{"compound": "ZrCuSi2", "space_group": "P4/nmm", "system": "Hf replacing Zr (HfZr), 25% Hf", "method": "r2SCAN", "near-Fermi-level density of states (DOS, window half-width ≈ 0.4 eV) [states/eV per atom]": 0.348}
{"compound": "HfWN2", "space_group": "P-6m2", "system": "Cl substituting for N, 1 in 18", "method": "PBE", "near-Fermi-level density of states (DOS, window half-width ≈ 0.4 eV) [states/eV per atom]": 0.271}
{"compound": "alpha-elemental tin", "space_group": "Fd-3m", "system": "P substitutional (PSn), 1 in 32", "method": "rev-vdW-DF2", "near-Fermi-level density of states (DOS, window half-width ≈ 0.4 eV) [states/eV per atom]": 0.143}
{"compound": "NaLi5", "space_group": "P-62m", "method": "PBEsol", "near-Fermi-level density of states (DOS, window half-width ≈ 0.4 eV) [states/eV per atom]": 0.477, "highest zone-center phonon frequency of the computed cell [cm-1]": 292.7, "intraband plasma frequency ω_p (isotropic average) [eV]": 5.885, "ħω_p,ab [eV]": 5.819, "ħω_p,c [eV]": 6.015, "product of resistivity and electron mean free path, averaged over directions [10⁻¹⁶ Ω m²]": 11.18}
{"compound": "Ti8C5", "space_group": "R-3m", "system": "O replacing C (OC) (site 2 of 3), 1 in 20", "method": "r2SCAN", "near-Fermi-level density of states (DOS, window half-width ≈ 0.4 eV) [states/eV per atom]": 0.456}
{"compound": "HfZr2Ti3N6", "space_group": "Cm", "system": "S substituting for N (next to 1 Hf, 3 Ti and 2 Zr), 8.33% S", "method": "r2SCAN+D3(BJ)-ATM", "near-Fermi-level density of states (DOS, window half-width ≈ 0.4 eV) [states/eV per atom]": 0.366}
{"compound": "PtNi2", "space_group": "P-3m1", "system": "Ag replacing Ni (AgNi), under -3% of biaxial strain in the (0001) plane ({111} on the underlying cubic axes), 12.5% Ag", "method": "LDA", "near-Fermi-level density of states (DOS, window half-width ≈ 0.4 eV) [states/eV per atom]": 1.360, "spin polarization around the Fermi energy [%]": -54.71, "total spin magnetic moment of the cell [Bohr magnetons]": 5.231, "largest on-site spin moment [Bohr magnetons]": 0.703}
{"compound": "NbWMo2S8", "space_group": "Pmm2", "system": "neutral S-on-Mo antisite (SMo) (site 1 of 2), 24-atom cell", "method": "GFN1-xTB (tight binding)", "near-Fermi-level density of states (DOS, window half-width ≈ 0.4 eV) [states/eV per atom]": 0.438}
{"compound": "Si2CGe", "space_group": "R3m", "method": "RPBE+D3", "near-Fermi-level density of states (DOS, window half-width ≈ 0.4 eV) [states/eV per atom]": 0.257}
{"compound": "four-layer hexagonal barium ruthenium trioxide", "method": "PBEsol", "remark": "doubtful", "near-Fermi-level density of states (DOS, window half-width ≈ 0.4 eV) [states/eV per atom]": 0.588}
{"compound": "fcc platinum", "system": "neutral H interstitial (H_i), 27-atom cell", "method": "r2SCAN", "near-Fermi-level density of states (DOS, window half-width ≈ 0.4 eV) [states/eV per atom]": 1.415}
{"compound": "ReO3 (rhenium(VI) oxide)", "space_group": "P6_322", "system": "Ta replacing Re (TaRe), under +1.5% of biaxial strain in the (0001) plane, 1 in 6", "method": "r2SCAN", "near-Fermi-level density of states (DOS, window half-width ≈ 0.4 eV) [states/eV per atom]": 0.246}